| crystal | space group | system | theory | remark | result |
|---|---|---|---|---|---|
| tetragonal PtRuTa2 | I4/mmm, #139 | - | HISS+SOC | - | calculated band gap 0.0 eV |
| AgCN4H4 | P-1 | Cd substituting for Ag, 1 in 4 | HSE06+D3(BJ) | doubtful: it includes the strain energy of another functional's geometry | substitution energy 0.5 eV |